Computed values

Task: estimate the r2SCAN+rVV10 result for magnesium hydroxyfluoride [P-3m1].
Answer: m*_DOS,e 0.54 m_0, DOS effective mass md* for holes 10.40 m_0, closest approach in energy of the next band to the lowest conduction band in the vicinity of the CBM 1.97 eV, electron effective mass in the lightest direction 0.50 m_0, maximum directional electron effective mass 0.66 m_0 and energy separation between the CBM and the opposite-spin conduction band edge 0.00 eV